Computed values

r2SCAN gives ZrPt4In in Cmcm a d$_{NN}$(Pt–In) of 2.71 Å, a NN Pt–Pt separation of 2.77 Å and a d$_{NN}$(Zr–Pt) of 2.79 Å.

r2SCAN+rVV10 gives hexagonal Ca$_6$RuSb$_2$ in P$\bar{6}$2m a V$_{zz}$ at the Ru nucleus of 7.92 ×10²¹ V/m², a Ru quadrupolar asymmetry parameter η$_Q$ of 0.00, a magnitude of e²qQ/h at the Ru site of 88.1 MHz, a max. NQR freq. (Ru) of 26.4 MHz, a V$_{zz}$ at the Sb nucleus of -2.80 ×10²¹ V/m² and a Sb quadrupolar asymmetry parameter η$_Q$ of 0.00.

r2SCAN predicts that trigonal EuGeRuO$_6$ in P312 has a largest on-site spin moment (sphere-integrated) of 6.05 μ_B.

r2SCAN gives orthorhombic Sc$_2$RhCuAl$_4$ in Amm2 a number of 3d electrons per scandium atom in filled states of 1.8, an occupied Sc 3d band center relative to the Fermi level of -1.88 eV, a number of 4d electrons per rhodium atom in filled states of 8.5, an occupied Rh 4d band center relative to the Fermi level of -3.01 eV, a number of 3d electrons per copper atom in filled states of 9.7 and an occupied Cu 3d band center relative to the Fermi level of -3.89 eV.

r2SCAN predicts that Rb2SrP2O7 in C2/c has an effective mass of electrons at an angle of 14° to the normal of the ab plane of 0.46 mₑ, an electron effective mass m$_e$* at 14° from a of 0.50 mₑ and an electron effective mass along the b axis of 0.51 mₑ.

r2SCAN predicts that orthorhombic Mg$_3$Pt$_4$Ge$_4$ in Immm has a lightness (L*) of 80, a CIELAB a* of -2, a b* (CIELAB color) of 4 and a C*$_{ab}$ of 4.

r2SCAN predicts that hexagonal Tl$_2$TiGe$_3$O$_9$ in P6$_3$/m has a formation enthalpy of -1.93 eV/atom.

r2SCAN+rVV10 gives Cs3AgSe2 in R-3c an electron effective mass of 0.39 mₑ.

r2SCAN predicts that monoclinic GdMoO$_5$ in P2$_1$/c has a mean Bader basin volume V$_{Bader}$ of Gd of 14.3 Å3, a mean Bader basin volume V$_{Bader}$ of Mo of 10.4 Å3 and a mean Bader basin volume V$_{Bader}$ of O of 15.6 Å3.

r2SCAN predicts that cubic CaLaMgSn in F$\bar{4}$3m has a ⟨q$_{Bader}$⟩(Ca) of 1.27 e, a ⟨q$_{Bader}$⟩(La) of 0.99 e, a ⟨q$_{Bader}$⟩(Mg) of -0.22 e and a ⟨q$_{Bader}$⟩(Sn) of -2.04 e.

r2SCAN gives orthorhombic Y$_4$Ru$_3$Pt in Pmmm a density of states at the Fermi energy including spin-orbit interaction of 0.46 per eV per atom and an atomisation energy per atom including spin-orbit effects of 5.53 eV/atom.

r2SCAN+rVV10 predicts that CuC10N2H6I4Br2 in P-1 has a bulk modulus B$_0$ of 12 GPa.

r2SCAN+rVV10 predicts that orthorhombic NaAs$_4$O$_6$Br in Pnma has an electron effective mass along the b axis of 0.53 mₑ, an electron effective mass along a of 1.9 mₑ and an electron effective mass along the c axis of 2.0 mₑ.

r2SCAN gives orthorhombic BaAu$_2$Ga in Pmmn a resistivity–mean free path product along the worst axis of 129 ×10⁻¹⁶ Ω m².

r2SCAN predicts that Sc4HfIr5 in P4/mmm has a scandium 3d density of states at the Fermi energy per eV per scandium atom of 0.14, a hafnium 5d density of states at the Fermi energy per eV per hafnium atom of 0.32 and an iridium 5d density of states at the Fermi energy per eV per iridium atom of 0.24.

r2SCAN gives tetragonal LaCu$_4$Al$_2$ in I4/mmm a formation enthalpy of -0.32 eV/atom.

r2SCAN+U predicts that LiNbO3-type manganese metastannate has a V$_{zz}$ at the Mn nucleus of 4.56 ×10²¹ V/m², a Mn quadrupolar asymmetry parameter η$_Q$ of 0.00, a magnitude of e²qQ/h at the Mn site of 36.4 MHz, a max. NQR freq. (Mn) of 10.9 MHz, a V$_{zz}$ at the Sn nucleus of 1.44 ×10²¹ V/m² and a Sn quadrupolar asymmetry parameter η$_Q$ of 0.00.

r2SCAN+rVV10 predicts that hexagonal ordered Ba$_{0.5}$Sr$_{0.5}$Cu in P6$_3$mc has an ε$_1$ at 633 nm of -11 and an ε$_2$ at 633 nm of 7.7.

r2SCAN gives orthorhombic Cs$_2$Al$_2$Si$_3$O$_{10}$ in Fdd2 a formation enthalpy of -3.04 eV/atom.

r2SCAN gives recoil-free γ-ray resonance absorption by ruthenium-99 in cubic V$_6$CrRu in Pm$\bar{3}$ a Ru isomer shift relative to Ru metal of 0.36 mm/s, a Ru Mössbauer quadrupole coupling constant e²qQ of 0.05 mm/s, a V$_{zz}$ at the Ru nucleus of 0.60 ×10²¹ V/m² and a Ru quadrupolar asymmetry parameter η$_Q$ of 0.49.

r2SCAN gives Ag2V3PoS6 in P-62m an energy above the convex hull of 0.0 meV atom⁻¹, an E$_{coh}$ per atom of 4.14 eV/atom, a ρ$_{calc}$ of 5.78 g/cm^3 and a formation enthalpy with spin-orbit coupling of -0.824 eV/atom.

r2SCAN gives tetragonal ordered CaIr$_2$Ge$_{0.5}$Si$_{1.5}$ in P$\bar{4}$m2 a mean atomic volume of 17.0 Å3/atom.

r2SCAN predicts that NbPdAl2 in P4/mmm has a d$_{NN}$(Pd–Al) of 2.63 Å and a d$_{NN}$(Nb–Al) of 2.88 Å.

r2SCAN predicts that rhombohedral Zr$_2$Cu$_5$Zn$_{12}$ in R$\bar{3}$m has a bare plasma frequency ω$_{pl}$ of 3.40 eV, a root-mean-square Fermi velocity of 4.10 ×10⁵ m/s, a ρ$_{0λ}$ product of 19.6 ×10⁻¹⁶ Ω m², a minimum plasma frequency of 3.20 eV, a largest principal plasma frequency of 3.76 eV and a ρλ product along the best axis of 16.3 ×10⁻¹⁶ Ω m².